{"formula": "Ge2HfZrO6", "sg": "#6", "xc": "MS1", "E_f [eV/atom]": -2.56}
{"formula": "NiZrO3", "sg": "#148", "xc": "HSE", "remark": "doubtful: it includes the strain energy of another functional's geometry", "E_f [eV/atom]": -2.64}
{"formula": "Ti2Al3Pt3", "sg": "#166", "xc": "HSE", "E_f [eV/atom]": -0.81}
{"formula": "InGaAl4P2As4", "sg": "#12", "xc": "PET-OMat-S (machine-learned potential)", "E_f [eV/atom]": -0.15}
{"formula": "ZrWGe", "sg": "#129", "xc": "revTPSS", "E_f [eV/atom]": -0.53}
{"formula": "BaSrAu2S2F2", "sg": "#99", "xc": "SevenNet-0 (machine-learned potential)", "E_f [eV/atom]": -1.83}
{"formula": "W2Nb3Ni", "sg": "#47", "xc": "HSE", "E_f [eV/atom]": 0.37}
{"formula": "Pd3Se2", "sg": "R32", "xc": "SCAN+rVV10", "E_f [eV/atom]": -0.31}
{"formula": "Ti5Pt4Al", "sg": "#123", "xc": "r²SCAN-L", "remark": "doubtful: it includes the strain energy of another functional's geometry", "E_f [eV/atom]": -0.73}
{"formula": "Sr2ScInTe4", "sg": "#10", "xc": "LDA", "remark": "doubtful: it includes the strain energy of another functional's geometry", "E_f [eV/atom]": -1.19}
{"formula": "LaZrC2", "sg": "R-3m", "xc": "SevenNet-l3i5 (machine-learned potential)", "E_f [eV/atom]": -0.26}
{"formula": "Y3Sc3C2", "sg": "#12", "case": "C2/m configuration, 61% heteroatomic pairs", "xc": "r²SCAN+SOC", "E_f [eV/atom]": -0.34}